DFT results

| compound | space group | functional | result |
|---|---|---|---|
| As<sub>2</sub>La<sub>4</sub>N<sub>2</sub>Se | C2/m | r²SCAN+rVV10 | N NQCC (absolute value) 0.365 MHz; frequency of the uppermost N NQR line 0.333 MHz; principal EFG component V<sub>zz</sub> at the Se site 1.72 ×10²¹ V/m²; EFG asymmetry (Se) 0.86 |
| BaMg<sub>2</sub>Ag<sub>2</sub> intermetallic | I4/mmm | DFT-r2SCAN | Mg NQCC (absolute value) 0.483 MHz; frequency of the uppermost Mg NQR line 0.145 MHz; principal EFG component V<sub>zz</sub> at the Ag site -5.33 ×10²¹ V/m²; EFG asymmetry (Ag) 0.00 |
| Mg<sub>2</sub>SSe<sub>2</sub>Zn | Cmc2<sub>1</sub> | DFT-r2SCAN | S NQCC (absolute value) 6.18 MHz; frequency of the uppermost S NQR line 3.47 MHz |
| ClF<sub>2</sub>Rb | P6<sub>3</sub>/mmc | DFT-r2SCAN | Cl NQCC (absolute value) 144 MHz; frequency of the uppermost Cl NQR line 71.9 MHz; principal EFG component V<sub>zz</sub> at the F site 22.2 ×10²¹ V/m²; EFG asymmetry (F) 0.00 |
| bismuth indium tin chloride BiInSnCl<sub>6</sub> | P-31c | r²SCAN+rVV10 | Cl NQCC (absolute value) 16.0 MHz; frequency of the uppermost Cl NQR line 8.74 MHz |
| GeAsS | Pnna | r²SCAN+rVV10 | S NQCC (absolute value) 26.7 MHz; frequency of the uppermost S NQR line 13.8 MHz |
| ordered Rb0.25Li0.75HgBr3 | R32 | r²SCAN+rVV10 | Li NQCC (absolute value) 0.012 MHz; frequency of the uppermost Li NQR line 0.006 MHz |
| BaIn<sub>2</sub>S<sub>2</sub>Te<sub>2</sub> | Cccm | r²SCAN+rVV10 | In NQCC (absolute value) 129 MHz; frequency of the uppermost In NQR line 21.4 MHz; principal EFG component V<sub>zz</sub> at the Te site -35.3 ×10²¹ V/m²; EFG asymmetry (Te) 0.58; principal EFG component V<sub>zz</sub> at the S site -9.50 ×10²¹ V/m²; EFG asymmetry (S) 0.49 |
| BaLaAg<sub>2</sub> intermetallic | P4/mmm | DFT-r2SCAN | La NQCC (absolute value) 25.1 MHz; frequency of the uppermost La NQR line 5.39 MHz; principal EFG component V<sub>zz</sub> at the Ag site -3.61 ×10²¹ V/m²; EFG asymmetry (Ag) 0.00 |
| Al<sub>2</sub>GaHf<sub>3</sub>NiPd<sub>2</sub> | Amm2 | DFT-r2SCAN | Pd NQCC (absolute value) 178 MHz; frequency of the uppermost Pd NQR line 52.5 MHz; principal EFG component V<sub>zz</sub> at the Ga site -2.94 ×10²¹ V/m²; EFG asymmetry (Ga) 0.62; Ga NQCC (absolute value) 12.2 MHz; frequency of the uppermost Ga NQR line 6.46 MHz |
| Br<sub>3</sub>GeRb | R3m | r²SCAN+rVV10 | Ge NQCC (absolute value) 11.7 MHz; frequency of the uppermost Ge NQR line 1.95 MHz; principal EFG component V<sub>zz</sub> at the Br site 28.3 ×10²¹ V/m²; EFG asymmetry (Br) 0.00; Br NQCC (absolute value) 211 MHz; frequency of the uppermost Br NQR line 106 MHz |
| titanium ruthenium gallium boride Ti<sub>2</sub>Ru<sub>5</sub>GaB<sub>2</sub> | P4/mbm | DFT-r2SCAN | Ga NQCC (absolute value) 12.2 MHz; frequency of the uppermost Ga NQR line 6.12 MHz; principal EFG component V<sub>zz</sub> at the B site 0.20 ×10²¹ V/m²; EFG asymmetry (B) 0.11; B NQCC (absolute value) 0.196 MHz; frequency of the uppermost B NQR line 0.098 MHz |
| C18H14CuN8O8S2 | P-1 | r²SCAN+rVV10 | S NQCC (absolute value) 30.9 MHz; frequency of the uppermost S NQR line 16.7 MHz |
| CHfSeTi | R3m | DFT-r2SCAN | Ti NQCC (absolute value) 5.71 MHz; frequency of the uppermost Ti NQR line 1.22 MHz; principal EFG component V<sub>zz</sub> at the C site 0.27 ×10²¹ V/m²; EFG asymmetry (C) 0.00; principal EFG component V<sub>zz</sub> at the Se site 7.16 ×10²¹ V/m²; EFG asymmetry (Se) 0.00 |
| Ba2CuUO6 | I4/m | r²SCAN+U | Cu NQCC (absolute value) 87.7 MHz; frequency of the uppermost Cu NQR line 43.8 MHz |
| TiRhPdGe | I-4m2 | DFT-r2SCAN | Ge NQCC (absolute value) 34.1 MHz; frequency of the uppermost Ge NQR line 5.69 MHz |
| Cu2VBr6 | C2/c | r²SCAN+U+rVV10 | V NQCC (absolute value) 8.42 MHz; frequency of the uppermost V NQR line 1.80 MHz |
| SrNiRhGa<sub>2</sub> intermetallic | I-4m2 | DFT-r2SCAN | Ni NQCC (absolute value) 4.09 MHz; frequency of the uppermost Ni NQR line 2.04 MHz; principal EFG component V<sub>zz</sub> at the Rh site 0.78 ×10²¹ V/m²; EFG asymmetry (Rh) 0.00; principal EFG component V<sub>zz</sub> at the Ga site -2.97 ×10²¹ V/m²; EFG asymmetry (Ga) 0.84 |
| Mg<sub>2</sub>Pt<sub>2</sub>Ga intermetallic | C2/c | DFT-r2SCAN | Ga NQCC (absolute value) 43.6 MHz; frequency of the uppermost Ga NQR line 22.1 MHz |
| Zr<sub>4</sub>CoBi<sub>2</sub> intermetallic | I4/mcm | DFT-r2SCAN | Co NQCC (absolute value) 43.0 MHz; frequency of the uppermost Co NQR line 9.22 MHz; principal EFG component V<sub>zz</sub> at the Bi site 13.1 ×10²¹ V/m²; EFG asymmetry (Bi) 0.56; Bi NQCC (absolute value) 133 MHz; frequency of the uppermost Bi NQR line 21.6 MHz |
| lithium strontium osmium nitride Li<sub>3</sub>SrOsN<sub>3</sub> | R-3 | DFT-r2SCAN | Sr NQCC (absolute value) 51.3 MHz; frequency of the uppermost Sr NQR line 8.55 MHz; principal EFG component V<sub>zz</sub> at the N site -2.95 ×10²¹ V/m²; EFG asymmetry (N) 0.51; N NQCC (absolute value) 1.46 MHz; frequency of the uppermost N NQR line 1.28 MHz |
| K2HgCl4·H2O | Pbam | DFT-r2SCAN | H NQCC (absolute value) 0.260 MHz; frequency of the uppermost H NQR line 0.202 MHz |
| TaV<sub>2</sub>Mo intermetallic | P4/mmm | DFT-r2SCAN | V NQCC (absolute value) 0.530 MHz; frequency of the uppermost V NQR line 0.114 MHz; principal EFG component V<sub>zz</sub> at the Mo site -0.94 ×10²¹ V/m²; EFG asymmetry (Mo) 0.00; Mo NQCC (absolute value) 0.499 MHz; frequency of the uppermost Mo NQR line 0.150 MHz |
| La<sub>2</sub>ScPt<sub>2</sub> intermetallic | P4/mbm | DFT-r2SCAN | Sc NQCC (absolute value) 14.6 MHz; frequency of the uppermost Sc NQR line 3.14 MHz |